Computed values

An O vacancy holding one H (charge 0; as H on metal; the missing O was bonded to 1 Ga and 3 Zn; nearest metals Zn at 1.8 Å, Ga at 1.9 Å, Zn at 1.9 Å, Zn at 2.0 Å and Zn at 3.7 Å) in amorphous Ga-Zn-O with Ga:Zn = 1:1 was studied in DFT-HSE06 (remark: not checked against measurements; a learned potential made the glass; it may ionize in a larger cell), where its relative energy referenced to the average of the two adjacent charge states (if positive, not stable at any Fermi level) equals 0.18 eV.
An O vacancy holding one H (charge 0; as H on metal; the missing O was bonded to 1 In and 2 Zn; nearest metals Zn at 1.6 Å, In at 2.1 Å, Zn at 2.3 Å, In at 2.9 Å and Zn at 3.4 Å) in amorphous In-Zn-O with In:Zn = 1:1 was studied in DFT-HSE06 (remark: not checked against measurements; a learned potential made the glass; a separate and much higher structure than the next lower charge's), where its relative energy referenced to the average of the two adjacent charge states (if positive, not stable at any Fermi level) equals 2.09 eV.
Interstitial H (charge 0; as H on metal; nearest metals Zn at 1.7 Å, Zn at 1.8 Å, Zn at 2.9 Å, In at 3.1 Å and Zn at 3.2 Å) in amorphous In-Zn oxide (In:Zn = 1:2) was studied in DFT-HSE06 (remark: not checked against measurements; a learned potential made the glass), where its ΔE vs. mean of neighbouring charge states (positive if this form is never stable, hydride at -1 only) equals 2.22 eV.
Interstitial H (charge 0; as H on metal; nearest metals Zn at 1.7 Å, In at 2.4 Å, Zn at 2.7 Å, Zn at 3.0 Å and Zn at 3.8 Å) in amorphous InGaZnO4 of low density (5.53 g/cm³) was studied in DFT-HSE06 (remark: not checked against measurements; a learned potential made the glass; the structure isn't a minimum in HSE06), where its ΔE vs. mean of neighbouring charge states (positive if this form is never stable, hydride at -1 only) equals 2.20 eV.